Computed values

When the gas-phase ion-pair formation e⁻ + BF3(PMe3) → BF3⁻ + PMe3⁺ + e⁻ is calculated with B2GP-PLYP-D3(BJ)//ωB97X-D3(BJ) (remark: not checked against measurements), the thermochemical threshold E_th(0 K) is 8.95 eV.

We ran r2SCAN-D4//ωB97X-D3(BJ) on the gas-phase dissociative electron attachment e⁻ + RhCp(CO)(CNMe) → RhCp(CO)⁻ + CNMe (CNMe: methyl isocyanide) (remark: not checked against measurements) and found that its thermochemical threshold E_th(0 K) is 0.95 eV.

When the Cl(O)-H(i) complex in monoclinic ZrO2 (q = +2, 3-coordinate O site, point group C1) is calculated with HSE06 at r2SCAN's lattice, the H-O bond distance at the defect site is 0.971 Å and the H···O distance from the defect H atom to the nearest acceptor it points toward is 1.939 Å.

When one CH4 molecule in organosilicate glass (SiCOH) with CH2 as a quarter of its bridges (modelled as Si32C16O48H32) (at one cell's bottleneck, in a ring of 10 Si, 3 C and 7 O atoms, centred 1.65 Å from the nearest atom of the undisturbed glass, closest contact H to H 1.86 Å) is calculated with rev-vdW-DF2 on r2SCAN+rVV10 geometries (remark: not checked against measurements; the glass is a bond-switching model), the gas permeation barrier, taken as the maximum insertion energy along the easiest path through the glass with respect to the free gas is 1.46 eV and the activation energy for diffusion, from the most stable site to the top of the easiest path through the glass is 1.79 eV.

We ran harmonic transition-state theory on RPBE//rev-vdW-DF2 on CH2CC_ad → CHCC_ad + H_ad on the (010) facet of ScSi terminated by both Sc and Si (axis lengths c < a < b) (remark: the program warned about an electronic state) and found that its log10 of the backward rate constant in site⁻¹ s⁻¹ at 300 °C and unit coverages is 3.7.

When dissociative ionisation of gas-phase C2N2 by electron impact, giving CN⁺, neutral CN and 2 outgoing electrons (parent molecule: cyanogen) is calculated with ωB97M-V//ωB97X-D3(BJ) (remark: unsure, as CCSD(T) disagrees), the thermochemical threshold E_th(0 K) is 20.21 eV.

We ran HSE06 on r2SCAN+rVV10 geometries on antipolar orthorhombic (Pbca) Hf0.5Zr0.5O2 with Al on 6.25% of the cation sites, Ge on 3.12% of the cation sites and compensating vacancies on 1.56% of the O sites (stress-free, one quasi-random Zr15Hf14Al2GeO63 cell) (remark: not checked against measurements) and found that its HOMO energy relative to the polar Pca2_1 phase, anion-aligned is 0.07 eV and its conduction band minimum relative to that of the polar Pca21 phase (aligned at the anions) is 0.13 eV.

We ran transition-state theory on rev-vdW-DF2//r2SCAN+rVV10 on the reaction Ru(tmm)(CO)3 → Ru(tmm)(CO)2* + CO* (Ru(tmm)(CO)3 = tricarbonyl(trimethylenemethane)ruthenium) at a full inhibitor layer of trichloro(propyl)silane (bound by Si(nPr)Cl3 → SiC3H7Cl2* + Cl*; 1.7 per nm²), less one molecule per cell, on TiN(100) (clean surface) (10 Pa gas pressure, 1.78 nm² cell) (remark: not checked against measurements; a by-product's leaving isn't counted; from a constrained structure, not a true saddle; its electronic state is in doubt; the product can fall back, so it assumes a further step that takes 1 s; with estimated vibrations) and found that its log10 of the net rate per site in s⁻¹ at 150 °C, ignoring competing reactions is -6.0, its log10 of the net rate per site in s⁻¹ at 250 °C, ignoring competing reactions is -7.5 and its log10 of the net rate per site in s⁻¹ at 350 °C, ignoring competing reactions is -8.4.

When a Ga atom (in CH3Ga; bonded to C, and to 3 O of the surface) of reacted GaMe3 (split into CH3Ga (on O) and 2 × CH3 (on Al)) on bare α-Al2O3(0001) (coverage 0.73 per nm²) is calculated with r2SCAN ΔSCF on r2SCAN+rVV10 geometries (remark: not checked against measurements; other products may be lower), the shift in gallium 2p3/2 core-electron binding energy (ΔCEBE) from Ga bonded to 3 C in the free Ga(CH₃)₃ molecule is -0.24 eV, the initial-state part of the Ga 2p3/2 shift (relative to Ga bonded to 3 C in gaseous GaMe3) is 0.54 eV and the final-state (screening) part of the Ga 2p3/2 shift (relative to Ga bonded to 3 C in gaseous GaMe3) is -0.78 eV.

We ran a collision-limit estimate on r2SCAN-D4//PBE0-D3(BJ) on the gas-phase reaction Cu(hfac)2(SMe2) → Cu(hfac)2 + Me2S (hfac: hexafluoroacetylacetonato) (remark: not checked against measurements) and found that its common logarithm of an upper bound on the high-pressure-limit rate constant in s⁻¹ at 200 °C is 11.7 and its common logarithm of an upper bound on the high-pressure-limit rate constant in s⁻¹ at 300 °C is 12.8.

We ran rev-vdW-DF2 on one He atom on free-standing pristine monolayer 1H-TaS2 (at the transition state for passing through) and found that its membrane deformation energy is 0.73 eV and its net spin moment is 0.00 μ_B.

When the band of the O-H stretch of OH bonded to Hf (3 modes per cell) on hydroxylated m-HfO2(-111) with 2.3 terminal and 2.3 bridging OH groups per nm² (cell area 1.3 nm²) is calculated with rev-vdW-DF2 (remark: such values missed their lab check in r2SCAN+rVV10), the intensity-weighted band centre (harmonic) is 3684 cm⁻¹.

We ran r2SCAN on r2SCAN+rVV10 geometries on an N atom (in C8H24N4Ta; bonded to 2 C and Ta) of the adsorbed product of the step Ta(NMe2)5 → Ta(NMe2)4* + NMe2* on bare Ru(0001) slab (adsorption density 0.99 nm⁻²) (remark: the product may have lower forms) and found that its Bader atomic charge q(N) in the electronic ground state is -1.25 e.

We ran ωB97M-V//ωB97X-D3(BJ) on HfCl3(NH3)⁺ formation from gaseous HfCl4(NH3)⁺ by neutral loss of Cl (remark: not checked against measurements) and found that its ΔE_diss(0 K) is 0.99 eV.

We ran r2SCAN-D4//ωB97X-D3(BJ) on the dissociative attachment process e + IrH2F → H + IrHF⁻ in the gas phase (remark: not checked against measurements) and found that its thermochemical threshold E_th(0 K) is 0.63 eV.

We ran r2SCAN with half a core hole on an O atom (neighbours Zn at 1.95 Å (which has 4 O), Zn at 1.99 Å (5 O), Zn at 2.07 Å (4 O), In at 2.08 Å (5 O)) in amorphous InGaZnO4 (defect-free, quenched sample 5, 1 eV broadening, energy scale calibrated to ZnO's measured peak) (remark: such values missed their lab check; a learned potential made the glass) and found that its O K-edge absorption onset at a cross section of 0.25 Mb is 531.65 eV, its O K-edge XAS centroid (528–548 eV) is 538.84 eV, its oxygen K-edge absorption peak energy (1st of 3 peaks) is 534.6 eV, its O K-edge XAS peak position (peak 2 of 3) is 537.8 eV and its position of the 3rd of 3 oxygen K-edge X-ray absorption peaks is 541.9 eV.

We ran GGA-PBEsol on the asymmetric 41.0° grain boundary (1 -11 7)/(3 -3 1) (Σ57) in bcc Mo (remark: not checked against measurements) and found that its grain boundary energy is 2.23 J/m2.

When the C(i)-O(i) complex in c-Si (charge +1, Cs symmetry, local vibrational mode: the highest of 4) is calculated with r²SCAN, the ν_harm is 1067 cm⁻¹, the harmonic wavenumber for a supercell of 64 lattice sites with single-k-point sampling is 1069 cm⁻¹, the harmonic frequency with ¹³C substituted for ¹²C at the defect C atom is 1031 cm⁻¹, the ¹⁸O-labelled mode wavenumber in the harmonic approximation (label replacing the ¹⁶O of the defect) is 1065 cm⁻¹ and the harmonic wavenumber for ²⁸Si → ³⁰Si substitution at a site 1.80 Å from the C atom of the defect is 1064 cm⁻¹.

We ran ωB97M-V//ωB97X-D3(BJ) on TaF⁺ formation from gaseous TaHF⁺ by neutral loss of H (remark: not checked against measurements) and found that its ΔE_diss(0 K) is 2.91 eV.

We ran scalar-relativistic r2SCAN on the isolated neutral Ru–Au diatomic system (lowest electronic state found, relative to the separated-atom limit) (remark: not checked against measurements) and found that its potential energy of interaction with the atoms 0.9 Å apart is 428.5 eV, its potential energy of interaction with the atoms 1 Å apart is 261.2 eV, its potential energy of interaction with the atoms 1.1 Å apart is 162.5 eV, its potential energy of interaction with the atoms 1.2 Å apart is 102.8 eV, its potential energy of interaction with the atoms 1.3 Å apart is 65.62 eV and its potential energy of interaction with the atoms 1.4 Å apart is 41.55 eV.

We ran rev-vdW-DF2 on Al(CH3CH(CH2)CH3)3 adsorbed on Al-terminated RuAl(100) precovered with 14.9 Al per nm² (1.61 nm² cell) (remark: this method missed its lab check on clean surfaces; an adsorbed state may be short-lived; the layer is metastable) and found that its chemisorption or physisorption energy (negative if bound) is -1.20 eV.

When a surface Ni atom (bonded to 8 Al and 6 Ni; 2.1 Å below the surface's top heavy atom; one of 8 alike) of pristine NiAl (110) facet is calculated with r2SCAN+rVV10, the shortest Ni–Al bond is 2.45 Å, the distance from Ni to its farthest bonded Al neighbor is 2.56 Å, the d_min(Ni–Ni) is 2.79 Å and the longest Ni–Ni bond is 2.86 Å.

When Pt(i) in wurtzite GaN (overall spin moment 0 μB when the defect charge is +4, 1 μB when it is +3) is calculated with DD-r2SCAN (remark: one charge is never the lowest (negative U); the carrier changes its orbital on the way; such barriers missed their lab check, and real ones can be far lower), the activation barrier for capture of an electron at charge +4, Marcus model is 1.48 eV, the classical barrier to hole trapping by the defect in charge state +3, from configuration-coordinate curves is 0.10 eV and the Marcus hole-capture barrier, q = +3 is 0.10 eV.

When gaseous CrO2F2 is calculated with PBE0-D3(BJ), the dipole moment μ is 0.01 D, the E_HOMO is -10.52 eV, the computed HOMO/LUMO gap, ΔE_H-L is 5.60 eV, the vibrational zero-point energy is 32.8 kJ mol⁻¹, the S° at T = 298 K is 302 J/(mol K) and the harmonic IR peak position of the most intense band is 1149 cm⁻¹.

We ran GGA-PBEsol on Nb,N-codoped polar orthorhombic ZrO2 (Pca2₁) with Nb on 12.5% of cation sites and N on 6.25% of anion sites (unstressed, a single quasi-random Zr28Nb4O60N4 supercell, uniform P reversal in which polar and spacer layers trade places) (remark: the same calculation in r2SCAN+rVV10 missed its lab check; real films switch at far lower fields) and found that its ideal coercive field from the steepest point of the switching energy profile, forward is 11.7 MV/cm and its homogeneous-switching coercive field from the path's steepest slope, backward is 7.7 MV/cm.

We ran HSE06 (relaxed in HSE06) on a substitutional fluorine impurity (F_O) in an amorphous oxide of In and Zn in the atomic ratio 1:3 (on a fourfold-coordinated O site with Zn (1.97, 1.99, 2.06 Å) and In (2.22 Å) neighbors in the pristine host) (remark: a learned potential made the glass; not checked against measurements; one site in one model) and found that its charge-state transition level (+/-) under the CBM is -1.79 eV.

We ran ωB97M-V/SMD//B3LYP-D4 on the breaking of the Si-O bond in a cluster model of SiO2, Si(OSiH3)(OH)2-OSiH3, on reaction with H2SO4 in the aqueous phase (associative route in 1 M pre-associated etchant with 3 extra explicit solvent waters) (remark: this method missed its lab check) and found that its in vacuo electronic energy contribution to the free energy of activation at 25 °C is -29.7 kJ mol⁻¹, its ΔΔG‡_solv (continuum model, 25 °C) is 27.8 kJ mol⁻¹, its zero-point energy contribution to the Gibbs free energy of activation at 25 °C is 7.4 kJ mol⁻¹, its thermal correction to ΔH‡ at 25 °C (ZPE not included) is -5.3 kJ mol⁻¹ and its entropic component of the activation free energy (−TΔS, 25 °C) is 70.0 kJ mol⁻¹.

When polar orthorhombic Hf0.5Zr0.5O2 (space group Pca2₁) ((001)-oriented film, ε = 0% (biaxial), one Hf16Zr16O64 special quasirandom structure, monodomain, x1 along the long cell axis, x3 along P referenced to fluorite) is calculated with LDA (remark: not checked against measurements), the elastic stiffness constant C11 is 419 GPa, the elastic stiffness constant C22 is 407 GPa, the elastic stiffness constant C33 is 388 GPa, the elastic stiffness constant C23 is 137 GPa, the elastic stiffness constant C13 is 133 GPa and the elastic stiffness constant C12 is 171 GPa.

When an In atom (bonded to 6 O; 3.92 Å from the defect) at an O vacancy holding one H (charge +1; as H on metal; the missing O was bonded to 3 In and 1 Ga; nearest metals In at 2.0 Å, Ga at 2.0 Å, In at 2.7 Å, In at 3.3 Å and Ga at 3.6 Å) in a-InGaZnO (In:Ga:Zn = 2:1:1) is calculated with HSE06 on r2SCAN geometries (remark: such values missed their lab check, which had only other elements; a learned potential made the glass), the ¹¹⁵In C_Q is 213 MHz.

When the initial uptake of (2,4-dimethylpentadienyl)(ethylcyclopentadienyl)ruthenium after the inhibitor acetic acid (100 Pa; a layer with a one-molecule gap in each cell wherever it stays) on bare TiN(100) versus amorphous SiO2 with 4.1 OH per nm² (precursor at 10 Pa) is calculated with transition-state theory on rev-vdW-DF2//r2SCAN+rVV10 (no better than guessing on published processes) (remark: this method missed its lab check on sticking probabilities; first steps on ideal surfaces, not a film's selectivity; one patch of a glass that a learned potential made; the slab has a lower form; this approach missed its lab check on selectivity; uptake on SiO2 may be too low; uptake on TiN(100) is rough), the log10 of the uptake rate on TiN(100) over that on SiO2 at 150 °C is -19.6.

When N at the Σ5 (310)[001] symmetric tilt grain boundary in fcc Cu (interstitial, 1.24 solute atoms per nm²) is calculated with PBEsol + Landauer transport (remark: the same calculation in r2SCAN missed its lab check on pure metals' clean boundaries; may not be converged), the additional specific resistance due to the solute is 0.192 fΩ m², the specific resistance is 0.343 fΩ m², the average electron reflection coefficient is 28.2 % and the area-normalised Landauer conductance, G/A is 0.8236 ×10¹⁵ S/m².

We ran HSE06 on r2SCAN+rVV10 geometries on Sc/Ta co-substituted Pca2₁ ZrO2 (Sc on 3.12% of cation sites, Ta on 3.12% of cation sites) (unstressed, a single quasi-random Zr30ScTaO64 supercell, uniform P reversal in which polar and spacer layers trade places) (remark: not checked against measurements; may be too low, as this method's own top may lie elsewhere; another path to the same state is lower) and found that its switching barrier E_b is 44.9 meV per formula unit.